r2SCAN run on TaMo3 in #74 finished: shear modulus = 119 GPa, Young's modulus (Y) = 310 GPa, transverse contraction ratio = 0.30, density ρ = 12.1 g/cm3, bulk modulus (K) = 257 GPa, elastic anisotropy (universal index) = 0.26